With r2SCAN, we obtain for Zr3TiPt2N (Fd-3m, #227) a density of 10.44 g cm⁻³, a formation energy ΔEcp relative to the most competing phases of -12 meV/atom, a cohesive energy per atom of 6.74 eV atom⁻¹ and a density of states at the Fermi level of 0.30 per eV per atom.
Calculations on CdTi2O5 (Cmcm, #63) with r2SCAN yield a density of 4.81 g cm⁻³, a formation energy ΔEcp relative to the most competing phases of 50 meV/atom and a cohesive energy per atom of 5.87 eV atom⁻¹.
With r2SCAN, we obtain for K4PdAu5 (C2/m) a density of 7.77 g cm⁻³, a formation energy ΔEcp relative to the most competing phases of 20 meV/atom, a cohesive energy per atom of 2.78 eV atom⁻¹ and a density of states at the Fermi level of 0.19 per eV per atom.
With r²SCANh, we obtain for TaWSi4 (F222, #22) a density of 9.46 g cm⁻³ and a formation energy ΔEcp relative to the most competing phases of 116 meV/atom.
Calculations on MgAl2SiN4 (Pmn21, #31) with r2SCAN yield a density of 3.21 g cm⁻³, a formation energy ΔEcp relative to the most competing phases of 4 meV/atom and a cohesive energy per atom of 5.59 eV atom⁻¹.
With r2SCAN, we obtain for Co2Al4O9 (C2/m) a density of 4.39 g cm⁻³, a formation energy ΔEcp relative to the most competing phases of 68 meV/atom and a cohesive energy per atom of 5.87 eV atom⁻¹.
Experiment gives MoTe2 (P21/m) a density of 7.67 g/cm³ (β, monoclinic). Calculations on β-molybdenum(IV) telluride with vdW-DF-cx yield a density of 7.82 g cm⁻³, a formation energy ΔEcp relative to the most competing phases of 15 meV/atom and a density of states at the Fermi level of 0.33 per eV per atom.
Calculations on rhombohedral Lu6MoO12 with r2SCAN yield a density of 9.18 g cm⁻³, a formation energy ΔEcp relative to the most competing phases of 1 meV/atom and a cohesive energy per atom of 6.99 eV atom⁻¹.